Calculated properties

compound & space group & functional & remark & density of states within about 0.2 eV of the Fermi level [states/eV per atom] \\
\hline
PbGe4 & I-4m2 & r2SCAN & doubtful & 0.074 \\